Task: estimate the PBEsol result for a neutral Al interstitial in TaNi2Al3 (space group P4/mmm) (24-atom cell, from the pure elements) (remark: doubtful: a label or description may not fit the structure that was computed).
Answer: formation energy 5.4 eV

Task: estimate the HSE06 result for the (100) face of perovskite VLaO3 (space group Pnma) (8.2 Å film) (remark: not the ground state).
Answer: magnetic moment 0.4 Bohr magnetons per atom

Task: estimate the r2SCAN result for Ar_i× in BiNa2Cs (space group R-3m) (32-atom cell, from the pure elements).
Answer: formation energy 0.5 eV

Q: What does r2SCAN give for the (100) face of PdMnYSi2 (space group I-4m2) (4.0 Å film)?
A: The nearest-neighbor distance averaged over all atoms is 2.510 angstrom, the z_max − z_min of the slab's atomic positions is 2.858 angstrom and the minimum atomic pair distance r_min is 2.363 angstrom.

Q: What does r2SCAN give for In_Ir× in In2Ni4Ir2C (space group P4/mmm) (36-atom cell)?
A: The mean radial shift ⟨Δr⟩ of the defect's first neighbours (negative if inward) is 0.154 angstrom and the maximum host-atom displacement Δr_max is 0.154 angstrom.

Q: What does PBEsol+DMFT give for a 2D slab of VMoS4 (space group Cm) (1 layer)?
A: The largest local d moment surviving at long times in the paramagnet is 0.298 μB, the max. instantaneous d moment is 1.791 μB and the mass enhancement m*/m is 1.257.

Task: estimate the r2SCAN result for D024 Pt3Zr.
Answer: cell length a 5.688 angstrom and c lattice constant 9.296 angstrom
In experiments on it, a = 5.645, c = 9.235 Å (DO24).

Q: What does PET-OMAD-S (machine-learned potential) give for Vac_Pd× (site 4 of 5) in AgPd14Sc (space group P4/mmm) (32-atom cell, from the pure elements)?
A: The formation energy is 1.3 eV.

Q: What does vdW-DF3-opt1 give for the (001) face of BiCa2F (space group P21/c) (10.3 Å film)?
A: The theoretical min. direct gap is 1.459 eV.

Q: What does LDA give for Hg2MgTe3 (space group Imm2) (remark: doubtful: it includes the strain energy of another functional's geometry)?
A: The formation energy from the elements is -0.4 eV per atom.

Q: What does r2SCAN give for the (100) face of SrSiAs2O8 (space group C2/m) (7.9 Å film)?
A: The surface energy per unit area is 2.1 J/m2.

Q: What does TM give for Pb_In in InScFr2Br6 (space group Fm-3m) (1 in 4)?
A: The total spin moment ms of the cell is 1.006 μB and the maximum spin magnetic moment on a single atom is 0.178 μB.

Task: estimate the r2SCAN result for ordered ScZr1.5Ti0.5NbC4 (space group C2/m).
Answer: formation energy from the elements -0.9 eV per atom

Q: What does HSE06 give for the (11-20) face of IrLaAs2 (space group R-3m) (10.2 Å film)?
A: The theoretical electronic band gap is 0.0 eV.

Q: What does r2SCAN give for Si_P in NbBaP2O8 (space group P-3m1) (16.7% Si)?
A: The cell length a is 5.254 angstrom, the c lattice constant is 7.448 angstrom, the average of the 4 shortest interatomic distances from the doping site is 1.618 angstrom and the ΔV_atom/V_atom is 0.440 %.

Task: estimate the optB88-vdW result for Pt_Au (site 1 of 2) in In2Au (space group P31m) (1 in 9).
Answer: DOS within ~0.4 eV of EF 0.411 states/eV per atom

Task: estimate the PBEsol result for the (010) face of InSc2N3 (space group Pmmn) (9.1 Å film).
Answer: ionisation energy 4.0 eV

Q: What does r2SCAN give for Al_Ag× in Al4AgNi3 (space group P4/mmm) (32-atom cell)?
A: The mean radial shift ⟨Δr⟩ of the defect's first neighbours (negative if inward) is 0.004 angstrom and the maximum host-atom displacement Δr_max is 0.013 angstrom.

Task: estimate the HSE06 result for the (101) face of Cu4Ni2Sc (space group I4/mmm) (7.4 Å film).
Answer: DOS within ~0.2 eV of EF 0.389 states/eV per atom

Task: estimate the r2SCAN result for InCe2Ge2 (space group P4/mbm).
Answer: DOS within ~0.4 eV of EF 0.935 states/eV per atom, spin polarization near the Fermi level 47.78 % and maximum spin magnetic moment on a single atom 0.880 μB

Task: estimate the HSE06+D3(BJ) result for TaNb2WS8 (space group Pmm2).
Answer: theoretical electronic band gap 0.0 eV

Task: estimate the r2SCAN result for O_P in ordered InP0.4As0.2Sb0.4 (space group Cm) (1 in 6).
Answer: cell length a 7.500 angstrom, lattice parameter b 21.81 angstrom, c lattice constant 4.370 angstrom, average of the 4 shortest interatomic distances from the doping site 2.313 angstrom and ΔV_atom/V_atom -2.469 %

Task: estimate the vdW-DF-C09 result for AuPd2Cr (space group P4/mmm).
Answer: DOS within ~0.4 eV of EF 0.968 states/eV per atom, spin polarization near the Fermi level 68.57 % and maximum spin magnetic moment on a single atom 3.403 μB

Q: What does optB88-vdW give for VHf2N2 (space group C2/m)?
A: The DOS within ~0.4 eV of EF is 0.440 states/eV per atom.

Task: estimate the PBEsol result for Ti2WZr2C5 (space group R3m).
Answer: DOS within ~0.4 eV of EF 0.265 states/eV per atom

Task: estimate the HSE06 result for the (11-20) surface of BaZnOS (space group P3m1) (4.0 Å film).
Answer: theoretical min. direct gap 3.636 eV

Task: estimate the PET-OMat-S (machine-learned potential) result for Hg_Al in AlPS3Se (space group P1) (1 in 6).
Answer: substitution energy 2.7 eV

Task: estimate the r2SCAN result for Co substituting for Ni in YNi4Zn8 (space group C2/m) (1 in 8).
Answer: cell length a 9.805 angstrom, lattice parameter b 8.457 angstrom, c lattice constant 4.993 angstrom, average of the 10 shortest interatomic distances from the doping site 2.508 angstrom and ΔV_atom/V_atom -0.065 %

Q: What does TASK give for Vac_Sb× (site 2 of 3) in ordered AlAs0.25Sb0.75 (space group P3m1) (72-atom cell) (remark: doubtful)?
A: The total spin moment ms of the cell is 0.500 μB and the maximum spin magnetic moment on a single atom is 0.041 μB.

Q: What does HSE12 give for the (11-20) surface of La2PtAl (space group R3m) (6.8 Å film)?
A: The DOS within ~0.2 eV of EF is 0.614 states/eV per atom.

Q: What does r2SCAN+D3(BJ)-ATM give for Al3Nb5 (space group I4/mcm)?
A: The formation energy from the elements is -0.3 eV per atom.

Task: estimate the HSE06 result for Ag_Na (site 1 of 2) in weberite-type Na2Te2O7 (1 in 8) (remark: doubtful: it includes the strain energy of another functional's geometry).
Answer: substitution energy 3.3 eV